Calculated properties

ZnCr2B [P63/mmc]
functional: PET-OMat-S (machine-learned potential)
remark: without LO-TO splitting
maximum zone-center phonon frequency (no LO-TO splitting): 724 cm⁻¹

GaCu5 [Cmmm], +2% biaxial strain in the (001) plane
functional: r2SCAN meta-GGA
atomic volume: 12.1 Å^3/atom

SnHfSe4 [C2/m]
functional: optPBE-vdW
theoretical VBM–CBM gap: 0.46 eV

SnCa4P [P4/mmm]
functional: HSE06 hybrid DFT
theoretical VBM–CBM gap: 0.00 eV

Sr4MgTe5 [I4/mmm]
functional: PET-OMat-S (machine-learned potential)
atomic volume: 36.0 Å^3/atom

BaNa4As2 [R-3m]
functional: r2SCAN meta-GGA
remark: doubtful
average ε∞: 7.559
directionally averaged long-wavelength refractive index: 2.749

VAl3Fe6Si2 [Cmmm]
functional: MACE-MPA-0 (machine-learned potential)
aggregate shear-wave velocity VS: 4.315 km s⁻¹
ΘD (elastic): 637.8 K

AlInZnSe3S [P1]
functional: PET-OMAD-S (machine-learned potential)
atomic volume: 24.4 Å^3/atom

Al2AuCuS4 [I-4]
functional: DFT (PBEsol)
theoretical VBM–CBM gap: 1.23 eV

GaIn2Ir3Hf3Mg3 [Imm2]
functional: DFT-LDA
remark: doubtful: it includes the strain energy of another functional's geometry
formation energy referenced to the F-43m phases of MgHfIrIn and MgHfIrGa: 1.700 meV atom⁻¹

Mo6B3C [Amm2], -1.5% biaxial strain in the (001) plane
functional: r2SCAN meta-GGA
lowest zone-centre optic mode frequency (negative when imaginary): 128.3 cm⁻¹

CuPdLa2Ge2 [P-6m2], +0.8% uniaxial strain along [1-100]
functional: DFT-LDA
average DOS within approximately ±0.2 eV of the Fermi level: 0.617 states/eV per atom